First-principles data

With r²SCAN+rVV10, we obtain for the reaction benzotriazole → C6H4N3* + H* (by N-H scission) on bare Cu(111) surface (0.88 nm² of surface per supercell) a net Bader charge of the reacting Cu atom at the TS of 0.05 e, a net Bader charge of the reacting N atom at the TS of -0.68 e and a net Bader charge of the reacting H atom at the TS of 0.10 e.